First-principles data

Calculations on Sc6Ni2Cu (space group Immm, no. 71) with r2SCAN yield a calculated VBM–CBM gap of 0.00 eV.
With HSE06, we obtain for Y6PtSe2S3 (space group C2/m) a calculated VBM–CBM gap of 0.00 eV.
With HSE06, we obtain for NaGdBr4 (space group P-1, no. 2) a calculated VBM–CBM gap of 4.52 eV.
With HSE06, we obtain for U6O11 (space group Cm, no. 8) a calculated VBM–CBM gap of 0.63 eV.
With r2SCAN, we obtain for Sc2Cu3Al5 (space group Cmc2_1, no. 36) a calculated VBM–CBM gap of 0.00 eV.
With r2SCAN, we obtain for Ti12Sn3Bi (space group Pmmm, no. 47) a calculated VBM–CBM gap of 0.00 eV.
With HSE06, we obtain for Au3Sb (space group Pmmn, no. 59) a calculated VBM–CBM gap of 0.00 eV.
With r2SCAN, we obtain for CaPt2O6 (space group P-31m) a calculated VBM–CBM gap of 0.00 eV.
Calculations on C18H12O6Si (space group P-1, no. 2) with HSE06 yield a calculated VBM–CBM gap of 3.99 eV.
Calculations on CuSnVS4 (space group Imma, no. 74) with HSE06 yield a calculated VBM–CBM gap of 0.74 eV.
Calculations on Sn3O2F2 (space group Pnma, no. 62) with HSE06 yield a calculated VBM–CBM gap of 2.94 eV.
With HSE06, we obtain for MnFe2Cl8 (space group C2/m, no. 12) a calculated VBM–CBM gap of 2.90 eV.